First-principles data

zinc-blende GaAs (F-43m), Au on Ga's site by r2SCAN with HSE06 band edges => zero phonon line (hole capture at charge -2) 0.88 eV, relaxation energy (hole capture at charge -2) 0.09 eV, emission width at 300 K (hole capture at charge -2) 0.16 eV
Fe (Im-3m), Si on Fe's site at the 1/2⟨111⟩ screw dislocation, Burgers vector 1/2⟨111⟩, line along ⟨111⟩, one defect per 7.4 Å of line by r2SCAN on RPBE geometries (remark: this method missed its lab check; relaxed with another moment than this method's; functionals differ widely in iron; may be wrong, to judge by measurements) => binding energy to the dislocation (positive if they attract) -0.03 eV
H-terminated Si(111) with one H per top-layer Si atom, reaction Si-H* + HfCl4 → Si-HfCl3* + HCl (ligand exchange on a hydrogen-ended surface), lateral cell area of 1.15 nm² by transition-state theory on ωB97M-V//r2SCAN+rVV10 (remark: not checked against measurements) => log10 of the rate constant of crossing the barrier in s⁻¹ (from the adsorbed state, 300 °C) -6.4, log10 of the rate constant of crossing the barrier in s⁻¹ (from the adsorbed state, 400 °C) -3.5
reactant complex of the gas-phase protolysis Rh(Me-amd)(CO)2 + HCOOH → Rh(HCOO)(CO)2 + HMe-amd, singlet; HMe-amd: N,N'-dimethylacetamidine, Me-amd: N,N'-dimethylacetamidinate by PW6B95-D3(BJ)//ωB97X-D3(BJ) (remark: not checked against measurements) => enthalpy at 298 K relative to the separated reactants -42.3 kJ/mol